crystal	space group	system	functional	remark	result
Mo2C (dimolybdenum carbide)	Pbcn	platinum dopant on a molybdenum site (Pt_Mo), rich limits set by the pure elements or spontaneous vacancies, ignoring other compounds	RPBE on r2SCAN geometries	not checked against measurements	dissolution energy of Pt from bulk Pt (Mo-rich) 1.56 eV; dissolution energy of Pt from bulk Pt (C-rich) 1.29 eV
GaN (gallium nitride)	-	arsenic–boron defect pair (As_N–B_Ga), charge 0, Cs symmetry, local vibrational mode: the 5th highest of 5, mostly of atoms other than the defect's B, in a phonon gap	DFT-r2SCAN	its lab check passed, but had no case like this	vibrational frequency in the harmonic approximation 354 cm-1